We ran HSE06 on one F atom replacing one O atom in amorphous In-Ga oxide (In:Ga atomic ratio 1:1) (O site originally coordinated by two Ga (1.88, 1.90 Å) and one In (2.18 Å), Fermi level at the CBM, referenced to ½F₂ and ½O₂) (remark: a learned potential made the glass; not checked against measurements; one site in one model; may include the glass's own relaxation) and found that its E_f (q = +1) is -0.34 eV and its E_f (q = -1) is 0.98 eV.
We ran rev-vdW-DF2 on incoming C atom adsorbed on Ru(0001) with 11.8 F per nm² already on the surface (1.02 nm² surface supercell) (remark: this method missed its lab check on clean surfaces) and found that its formation energy referenced to gas-phase CH₄ and H₂ is 2.58 eV and its adsorption energy relative to that on the clean surface (positive = destabilized) is 1.48 eV.
When CH₂CHCHCH on N/Ti-terminated TiN(100) is calculated with optB88-vdW//rev-vdW-DF2 (remark: the same calculation in rev-vdW-DF2 missed its lab check), the formation energy referenced to gas-phase CH₄ and H₂ is 4.67 eV.
We ran r2SCAN on F on O's site in amorphous In-Ga-Zn oxide (In:Ga:Zn = 2:1:1) (at an O site originally bonded to In at 2.10 Å, In at 2.17 Å, In at 2.19 Å, In at 2.38 Å, Fermi level at the conduction band minimum, against ½F2 and ½O2) (remark: a learned potential made the glass; not checked against measurements; one site in one model) and found that its E_f (q = +1) is -0.92 eV.